Q: What does r2SCAN give for oxygen vacancy (V_O) close to the interface between amorphous HfO₂ and amorphous SiO₂ (model 2) (2.6 Å into the amorphous HfO2 from interface 1, total charge 0, reaction: the O vacancy + H2 → 2 H on its cations) (remark: one path at one site in one model; the products have a lower arrangement; not checked against measurements)?
A: The formation energy of the final state from the neutral site and gas-phase H₂ is -1.22 eV.